DFT results

| compound | space group | case | functional | remark | result |
|---|---|---|---|---|---|
| (112̄0) AlC₂RuZr₄ surface | P6̄m2, #187 | 8.1 Å film | MS1 | doubtful: it includes the strain energy of another functional's geometry | surface formation energy 1.94 J/m^2 |
| CGe₄Si₇ | R3, #146 | neutral missing Si atom (site 2 of 5), 24-atom cell, from the pure elements | r2SCAN | - | defect formation enthalpy ΔHf 2.42 eV |